Computed values

r2SCAN gives AgInO$_{8}$SSe (Cm) a density of 4.552 g/cm³, a mean distance to the nearest neighbour of 1.674 Å, a lattice constant a of 8.297 Å, a lattice constant b of 5.492 Å, a lattice constant c of 7.394 Å and a β of the conventional cell of 90.31 °.